Simulation summary

Within DFT-r2SCAN, Co<sub>5</sub>Pt in Amm2 is found to have a resistivity times mean free path along worst axis of 11.9 ×10⁻¹⁶ Ω m² and a spin polarisation of current of 60 %.
Within DFT-r2SCAN, CuAg<sub>4</sub>Ga<sub>4</sub> in I4/mmm is found to have an absorption of a small sphere in water (400 to 700 nm) of 10 μm²/μm³ and an absorption of a small sphere in water (700 to 1350 nm) of 2.0 μm²/μm³.